Calculations on PdMn7N2 [P4/mmm, #123] with MACE-MPA-0 (machine-learned potential) (remark: not the ground state) yield a formation energy from the elements of -0.3 eV per atom.
With SevenNet-0 (machine-learned potential), we obtain for MgLa3N [Pmmm] (remark: without LO-TO splitting) an ω_max(Γ) of 224 1/cm.
With rMGGAC, we obtain for RhNiKCl6 [P312, #149] a total magnetic moment per atom of 0.2 μ_B/atom.
Calculations on Sr2ZrPbO6 [C2/m] with TM yield a volume of 14 Å³ per atom.
Calculations on MgScAg2 [P4/mmm] with PET-OMat-S (machine-learned potential) yield a volume of 20 Å³ per atom.
Calculations on Al4Ni2CoNb [P4/mmm, #123] with r2SCAN meta-GGA yield a formation energy from the elements of -0.5 eV per atom.
With PET-OMat-S (machine-learned potential), we obtain for NiB4 [R-3m, #166] (-0.8% biaxial strain in the (0001) plane) a volume of 7 Å³ per atom.
Calculations on SnTiBa2O6 [P4/mmm, #123] (+1.5% uniaxial strain along [001]) with r2SCAN meta-GGA yield a length of lattice vector a of 4.059 Å, a cell length c of 8.236 Å, a ρ of 6.574 g/cc, a mean distance to the closest neighbouring atom of 2.179 Å, a shortest Sn–X distance (X in the first shell) of 2.030 Å and a first-shell Sn bond distance (max.) of 2.135 Å.